gaseous carbon dioxide (CO2), C atom (bonded to 2 O), one molecule in free space by PBEsol ΔSCF on r2SCAN+rVV10 geometries → C 1s core ionization energy (vacuum-level reference, calibrated using one measured peak) 297.38 eV, C 1s core-level shift with respect to C bound to 4 H atoms in gaseous CH4 6.54 eV
decomposition of adsorbed SiH2N(C(CH3)(NCH(CH3)2))(CH(CH3)2) to adsorbed SiHN(C(CH3)(NCH(CH3)2))(CH(CH3)2) and an adsorbed hydrogen atom on the silicon-terminated (111) surface of NiSi2 by rev-vdW-DF2 (remark: not checked against measurements) → reaction energy with each species adsorbed separately 0.03 eV
a-TiO2 with chemisorbed Ru(CO)3(tmm·H) (OH: 4.1 nm⁻², bound through O, formed from Ru(tmm)(CO)3 + O-H*), reaction Ru(CO)3(tmm·H)* + H2 → Ru(CO)2(tmm·H)(H2)* + CO, A = 1.46 nm² per cell by optB88-vdW//r2SCAN+rVV10 (remark: not checked against measurements; a lower path may exist; one patch of a glass that a learned potential made) → activation energy Ea referenced to the adsorbed state 1.51 eV, energy of the transition state with respect to the separated reactants 1.41 eV
a-HfO2 with a surface OH coverage of 6.7 per nm², reaction Hf(NMe2)4 → HfC8H24N4(H)* (in which the surface's O-H bond parts, with what it took from the surface in brackets; Hf(NMe2)4 = tetrakis(dimethylamido)hafnium) at a full inhibitor layer of bis(dimethylamino)dimethylsilane (bound by SiMe2(NMe2)2 + H* → SiC4H12N* + C2H7N; 1.7 per nm²), less one molecule per cell,, A = 1.19 nm² per cell by r2SCAN+rVV10 (remark: one patch of a glass that a learned potential made; other bonds change too) → Bader partial charge on the reacting O atom in the transition-state structure -1.34 e, Bader partial charge on the reacting H atom in the transition-state structure 0.56 e, Bader partial charge on the reacting N atom in the transition-state structure -1.24 e
Sn filling a single Ni vacancy 0.7 Å beneath the δ-Ni2Si(100) surface with Ni termination, cell edges b₀ < a₀ < c₀, Sn sits off the site in the optimized structure by rev-vdW-DF2 (remark: this method missed its lab check on pure metals; reference state: a host atom moved far off its site) → segregation energy E_seg with respect to the same type of site at a depth of 3.8 Å (negative if this site is favoured) -2.51 eV
β-Ga2O3(010), hydroxylated, terminal OH 5.8 nm⁻², bridging OH 5.8 nm⁻², reaction OH* + CF3COOH → O2CCF3* + H2O (surface group's replacement), A = 1.37 nm² per surface cell by ωB97M-V//r2SCAN+rVV10 (remark: not checked against measurements) → adsorption energy before reaction (negative if bound) -0.97 eV, energy of the separated products relative to the separated reactants -0.62 eV, reaction energy at the most stable site found, from separated reactants to separated products -0.70 eV, reaction energy excluding product desorption (separated reactants to adsorbed products) -1.38 eV, desorption energy E_des (gaseous product) 0.76 eV
methylated amorphous SiO2 as a model for SiOCH, with 2.8 Si–CH3 nm⁻² and 1.4 OH nm⁻², reaction [C8H17O3P]H* + Ru(EtCp)2 → [C8H17O3P]Ru(EtCp)* + EtCpH (Ru(EtCp)2 = bis(ethylcyclopentadienyl)ruthenium) at a full inhibitor layer of octylphosphonic acid (bound by OctPO3H2 + OH* → PC8H18O3* + H2O; 0.7 per nm²), A = 1.45 nm² per cell by rev-vdW-DF2//r2SCAN+rVV10 (remark: not checked against measurements; one patch of a glass that a learned potential made; the slab may have a lower form) → reaction energy to the adsorbed products, relative to the separated reactants 0.18 eV
RuAl (CsCl structure) Σ3 (112)[1-10] STGB containing Ag substituted for Al, solute coverage 4.59 atoms/nm² by LAK + Landauer transport (remark: the same calculation in r2SCAN missed its lab check on pure metals' clean boundaries; a lower, rearranged form isn't counted; the solute changed the boundary's structure; may not be converged) → additional specific resistance due to the solute 0.62 fΩ m², specific resistance 1.32 fΩ m², electron reflection coefficient R (mean) 64.2 %, Landauer conductance divided by cross-sectional area 0.4879 ×10¹⁵ S/m²